optB86b-vdW run on antiparallel CdI2-type CaCl2 bilayer, AbC AcB → AbC BaC interlayer sliding, sites labeled bottom to top, uppercase for anions and lowercase for cations (remark: not checked against measurements) finished: energy of a shear domain wall (Frenkel-Kontorova model) = 0.447 eV/nm, energy of a tensile domain wall (Frenkel-Kontorova model) = 0.700 eV/nm, width of a tensile domain wall (Frenkel-Kontorova model) = 4.39 nm
DD-RSH-CAM run on magnesium aluminate spinel [Fd-3m], titanium dopant on an aluminum site (remark: this method missed its lab check) finished: highest stable charge = 1 e, lowest stable charge = -1 e
LAK on r2SCAN geometries run on a-In-Zn-O (cation ratio In:Zn = 1:3), O atom (bonded to 1 In and 4 Zn; 3.35 Å from the defect) at two interstitial H from a split H2 (charge 0; as one H on metal and a hydroxyl; the metals nearest to either H are Zn at 1.6 Å, Zn at 2.3 Å, Zn at 2.4 Å, Zn at 2.4 Å and Zn at 2.6 Å) (remark: such values missed their lab check; a learned potential made the glass) finished: quadrupole coupling C_Q of ¹⁷O = -0.76 MHz
r2SCAN+rVV10 run on Si-substituted Pca2₁ Hf0.25Zr0.75O2, 6.25% of cation sites, fully relaxed, one Zr23Hf7Si2O64 SQS, lowest unconstrained polarization switching pathway found for 32 f.u. (remark: not checked against measurements; a more distorted form of the stress-free polar phase is lower; the path passes a structure below both polar states) finished: switching barrier = 2.8 meV per formula unit
r2SCAN+rVV10 run on clean Si(100)-p(2×2) with buckled dimers, gain peak (mostly the umbrella of CH3 bonded to N) in the infrared difference spectrum (after less before, reacting groups only, field normal to the surface, 20 cm-1 line width) of the step HfCp(NMe2)3 → Hf(C5H5)(NMe2)2* + NMe2*, simulation cell of 1.2 nm² (remark: the product may have lower forms) finished: harmonic wavenumber = 1406 cm-1
transition-state theory on rev-vdW-DF2//r2SCAN+rVV10 run on hydroxylated rutile SnO2(110) at terminal and bridging OH coverages of 4.7 and 4.7 per nm², reaction OH* + H2O2 → OOH* + H2O (surface group's replacement), surface supercell of 1.29 nm² (remark: not checked against measurements; a lower path may exist; sensitive to the slab's thickness) finished: log10 of the rate constant of crossing the barrier in s⁻¹ (from the adsorbed state, 300 °C) = 3.8, log10 of the rate constant of crossing the barrier in s⁻¹ (from the adsorbed state, 400 °C) = 5.0
rev-vdW-DF2 run on subsurface B_i beneath Al/Rh-terminated RhAl(110), B areal density 1.3 nm⁻², energetically preferred site between 2.15 and 4.3 Å deep finished: largest displacement of a host atom = 0.74 Å, strain energy of the host lattice = 1.99 eV
BEEF-vdW on rev-vdW-DF2 geometries run on bare (001)-oriented monoclinic ZrO2 surface, ordered monolayer of the phosphonic acid C4H11O3P (R-PO(OH)2 → RPO3H* + H*, R = butyl, H* on a surface anion) (remark: not checked against measurements; the surface may rebuild to a lower form; a small difference, which magnifies errors; at one density or more, protons moved, so the layer isn't quite the equation's product; at one density or more, includes a rearrangement of the surface) finished: reaction energy per added molecule (on going from 2.48 to 3.73 per nm², negative if favourable) = -2.0 eV
r2SCAN run on a-Ga-Zn-O (cation ratio Ga:Zn = 1:1), Zn atom (bonded to 4 O; to 5 O without the defect; 2.14 Å from the defect) at an O vacancy (charge 0; the missing O was bonded to 1 Ga and 2 Zn; nearest metals Ga at 1.5 Å, Zn at 1.8 Å, Zn at 2.1 Å, Ga at 2.8 Å and Ga at 3.3 Å) (remark: such values missed their lab check; a learned potential made the glass) finished: quadrupole coupling C_Q of ⁶⁷Zn = 11.7 MHz, field-gradient asymmetry η = 0.39
r2SCAN on HSE06 geometries run on ordered Hf0.5Zr0.5O2 [Pc], tungsten dopant on a hafnium site adjacent to an aluminum dopant on a zirconium site, polar orthorhombic phase, Hf and Zr in alternate (001) planes, charge +2, spin 1/2, about C1 symmetry, nucleus: W with 7 O at 1.83 to 2.20 Å, part of the defect, 3.27 Å from the atom with the most spin (remark: transition-metal guests' couplings missed their lab check; the isotropic part lacks core polarization; in a test radical the isotropic part was over 25% off the all-electron value) finished: axial ¹⁸³W hyperfine coupling b (A∥ = a + 2b) = 0.21 MHz
optB88-vdW//rev-vdW-DF2 run on the reaction Ti(CH3)2(Cp)* → Ti(CH3)(Cp)* + CH3* on Si/Ti-terminated Ti5Si3(0001) (remark: the same calculation in rev-vdW-DF2 missed its lab check; the program warned about an electronic state; the barrier may be far too high, as the path may not begin at the reactant's lowest pose) finished: activation barrier from the adsorbed reactant = 0.44 eV
r2SCAN+rVV10 run on α-cristobalite SiO2(101) with 4.9 single silanols per nm², band of the Zn-C stretch of CH2 bonded to C and Zn (one mode per cell) at the reacting site after the step O-SiMe3* + ZnEt2 → O-ZnEt* + SiMe3Et (earlier: SiMe3(NMe2) binds at O-H and loses NMe2 as HNMe2), 1.6 nm² cell (remark: the product may have lower forms; less sure, as it couples to atoms that were held) finished: share of the named motion in the band = 57 %
ωB97M-V/SMD//B3LYP-D4 run on first transition state in the aqueous cleavage of the Si-N bond of Si(NH2)2-NH in the ring Si(NH2)2NH(SiH2NH)3 (a cluster model of silicon nitride) by H3PO4, 3 further explicit waters, etchant at 1 mol/L, associative path; at this point: Si-O forms finished: Si-N Wiberg bond order (bond to the leaving group) = 0.80, intrinsic atomic orbital charge on the central Si = 1.77 e, intrinsic atomic orbital charge on the leaving N = -1.17 e, Si-O Wiberg bond order (forming bond) = 0.04
PBEsol with a finer k-mesh on r2SCAN+rVV10 geometries run on MFM capacitor at V = 0 (film: Pca21 Hf0.5Zr0.5O2 (111), both electrodes: Ru (0001)), 6 cation planes thick, ordered alloy, hcp Ru strained to fit the film, abrupt single-domain model, polarization counted from cubic fluorite, with In in place of all the outermost cations and 1/2 O removed for each outermost cation at its top interface, at the top electrode (remark: the same calculation in r2SCAN+rVV10 missed its lab check; includes any change in the interface's bonding) finished: change in the electron barrier on polarization switching (pointing away from the electrode minus toward it) = -0.20 eV
r2SCAN-D4//ωB97X-D3(BJ) run on gas-phase dissociative ionization e⁻ + W(vtms)(CO)4 → W(vtms)(CO)3 + CO⁺ + 2 e⁻, vtms: vinyltrimethylsilane (remark: not checked against measurements) finished: thermochemical threshold energy at 0 K = 15.51 eV
PBEsol run on perovskite compound NaTaO3, (111) film at 0% biaxial strain, space group Pnma, pseudocubic axes a ≤ b ≤ c, single domain at 0 K and fixed strain (remark: the same calculation in r2SCAN+rVV10 missed its lab check; functionals give different space groups; the soft mode is very sensitive to the pseudopotentials) finished: permittivity between fields of ±1 MV/cm (normal to the film) = 133, polarization induced by 1 MV/cm (normal to the film) = 11.71 μC/cm², energy density stored at 1 MV/cm (normal to the film) = 5.53 J/cm³
HSE06 run on disilicon dinitride oxide [Cmc21], titanium dopant on a silicon site, total magnetic moment 1 μB for q = -1 and 2 μB for q = -2 (remark: one charge is never the lowest (negative U)) finished: transition level above valence band (-1/-2) = 6.48 eV, transition level below conduction band (-1/-2) = 0.12 eV
PBEsol run on Mo(110) with 0.5 ML O in threefold hollows, (2×1), band of the skeletal bend at N bonded to two C and two Mo (mixed with the antisymmetric Mo-N stretch of N bonded to two C and two Mo; the lower in wavenumber of 2 such; one mode per cell) at the reacting site after the step SiMe3(NMe2) → SiMe3* + NMe2*, simulation cell of 1.1 nm² (remark: not checked against measurements; the product may have lower forms) finished: infrared intensity (per cell, field normal to the surface) = 0.0 km/mol
LAK on r2SCAN geometries run on amorphous In-Zn oxide (In:Zn = 1:2), O atom (bonded to 3 In and 1 Zn; 3.14 Å from the defect) at interstitial H (charge -1; as H on metal; nearest metals Zn at 1.6 Å, Zn at 1.8 Å, Zn at 2.5 Å, In at 2.9 Å and Zn at 3.3 Å) (remark: such values missed their lab check; a learned potential made the glass; usually not the lowest form at this charge) finished: quadrupole coupling C_Q of ¹⁷O = -1.91 MHz
r2SCAN run on 4H-SiC [P63mc], Ti on Si's site next to interstitial F, 4H polytype, charge +1, nearly C3v symmetry, local vibrational mode: the only one, mainly a stretch of C-F (remark: may lie within the host's longitudinal optical band) finished: harmonic wavenumber = 1001 cm-1, harmonic wavenumber (¹³C in place of ¹²C at a C 1.44 Å from the defect's F) = 988 cm-1
r2SCAN run on zinc-blende GaAs [F-43m], Mg on Ga's site next to O on As's site, charge 0, Cs symmetry, local vibrational mode: the 3rd highest of 4, shared by the defect's Mg and O finished: harmonic wavenumber = 328 cm-1, harmonic wavenumber (64-site cell, one k-point) = 330 cm-1, harmonic wavenumber (¹⁸O in place of ¹⁶O at the defect's O) = 323 cm-1, harmonic wavenumber (²⁶Mg in place of ²⁴Mg at the defect's Mg) = 323 cm-1
RPBE//rev-vdW-DF2 run on Ir(CH2CHCH2)3 adsorbed on Ir(111) already carrying 7.4 O adatoms per square nanometre, A = 1.61 nm² (remark: the same calculation in rev-vdW-DF2 missed its lab check on clean surfaces; it binds differently on the clean surface) finished: change in adsorption energy from the clean surface (positive if weaker) = 0.10 eV
ωB97M-V//ωB97X-D3(BJ) run on gaseous NbO2, name: niobium dioxide (remark: spin-contaminated) finished: adiabatic electron affinity = 1.76 eV
ωB97M-V/SMD//B3LYP-D4 run on cleavage of the Si–O bond by aqueous H2F3⁻ in the Si(OH)F2-OSi(OH)3 cluster model of SiO2, explicit solvation by 3 further H2O, 1 mol dm⁻³ etchant, by an associative mechanism (remark: this method missed its lab check) finished: Gibbs energy barrier at 25 °C (largest rise from the reactants or any minimum reached first) = 27.8 kJ/mol, log10 of the Eyring rate per bond in s⁻¹ (25 °C, 1 mol/L of etchant) = 7.9